Calculations on hexagonal B$_{3}$N$_{2}$Sb (P-6m2, hexagonal) with rev-vdW-DF2 (remark: without LO-TO splitting) yield a highest-frequency Γ mode without LO–TO splitting of 1272 cm⁻¹.

With SevenNet-0 (machine-learned potential), we obtain for trigonal Sn$_{3}$STe$_{2}$ (P-3m1, trigonal) (ε_[0001] = -1%, uniaxial) a volume per atom of 30.0 Å³/atom.